First-principles data

| Formula | Symmetry | Functional | Formation energy [eV per atom] |
|---|---|---|---|
| SrRhCuGe$_2$ | I$\bar{4}$m2, No. 119 | r²SCAN | -0.54 |
| Sr$_2$RhIr$_3$ | R$\bar{3}$m, No. 166 | r²SCAN | -0.32 |
| Ba$_3$SiAs$_4$ | Pnma, No. 62 | r2SCAN+rVV10 | -1.09 |
| Mg3Ag2Ga3 | Cmcm | r²SCAN | -0.12 |
| Ba8IrAu2 | C2/m | r2SCAN+rVV10 | -0.33 |
| Sr3Pt4Ge2 | C2/m | r²SCAN | -0.90 |
| Ti$_3$RhC | Cmcm, No. 63 | r²SCAN | -0.76 |
| C$_{11}$H$_{17}$N$_5$O$_5$ | C2, No. 5 | r2SCAN+rVV10 | -0.31 |
| USc2Tl2Te6 | C2/m | r2SCAN+rVV10 | -1.03 |
| Ba$_2$NpVO$_6$ | Fm$\bar{3}$m, No. 225 | r²SCAN | -3.19 |
| Ba$_3$BiRh$_2$O$_9$ | P$\bar{3}$m1, No. 164 | r²SCAN | -1.86 |
| Pb$_2$AcUS$_6$ | R3, No. 146 | r2SCAN+rVV10 | -1.39 |
| Na$_4$Ge$_2$Se$_5$ | P$\bar{1}$, No. 2 | r2SCAN+rVV10 | -0.95 |
| SrHPO3·H2O | P21/c | r2SCAN+rVV10 | -2.04 |
| Cd$_2$NiPaO$_6$ | C2/m, No. 12 | r2SCAN+U | -2.08 |
| K$_3$ReO$_4$ | I$\bar{4}$2m, No. 121 | r²SCAN | -1.84 |
| Cs$_2$ZnPH | P2$_1$/m, No. 11 | r2SCAN+rVV10 | -0.45 |
| Ba2Pt6InAl | R-3m | r²SCAN | -0.79 |
| W$_{10}$Si$_3$B$_3$ | Fmm2, No. 42 | r²SCAN | -0.18 |
| KMg$_4$(PO$_4$)$_3$ | Pnnm, No. 58 | r²SCAN | -2.82 |
| Zr$_5$VSb$_2$ | I4/mcm, No. 140 | r²SCAN | -0.56 |
| SnBaRb2Se4 | I-42m | r2SCAN+rVV10 | -1.39 |
| LaCe$_2$O$_4$Br | P2/m, No. 10 | r2SCAN+U | -3.58 |
| CeYb(PO$_4$)$_2$ | C2, No. 5 | r2SCAN+U | -3.24 |
| InCmSe2 | R-3m | r2SCAN+rVV10 | -1.39 |
| CaAg$_2$Au | Cmcm, No. 63 | r²SCAN | -0.39 |
| VNi$_9$In$_2$ | P4/mmm, No. 123 | r²SCAN | -0.12 |
| NpCoGe2 | Cmcm | r²SCAN | -0.50 |
| Sr$_2$SbO$_2$Se$_2$ | C2/m, No. 12 | r²SCAN | -1.92 |
| KNaSnS$_2$ | C2/m, No. 12 | r2SCAN+rVV10 | -1.03 |
| Pr$_2$(C$_2$O$_4$)(HPO$_3$)$_2$·4H$_2$O | P$\bar{1}$, No. 2 | r²SCAN | -1.77 |
| Zr4As3 | I-43d | r²SCAN | -1.18 |